Computed values

1. Al5P2Bi3 (Imm2): HSE06 theoretical band gap 0.5 eV
2. As2Mg2Zn (Ibam, no. 72), +3% axial strain along [001] at fixed cross-section: PBEsol theoretical band gap 0.0 eV
3. cubic CaSiO3 perovskite (Pm-3m), -0.75% biaxial strain in the (001) plane: HSE06 theoretical band gap 5.9 eV
4. As2GaNi7 (I4/mmm, no. 139), +2% (001) biaxial strain, out-of-plane dimension fixed: r2SCAN theoretical band gap 0.0 eV
5. Nb2Zr2Se7Te (Pm): rev-vdW-DF2 theoretical band gap 0.0 eV
6. Cd7S5SeTe (R3m, no. 160), pressure: 1.5 GPa: r2SCAN theoretical band gap 0.0 eV
7. CaV2O6 (C2/m), +2.4% biaxial strain in the (001) plane: HSE06 theoretical band gap 4.5 eV
8. Cu4Pd8Sc3Y (Immm, no. 71), ε_[001] = +1.5%, uniaxial: r2SCAN theoretical band gap 0.0 eV